We ran EAM (force field) on W5Ni in Cmmm (at 7.5 GPa) and found that its V/N is 15.0 Å3/atom.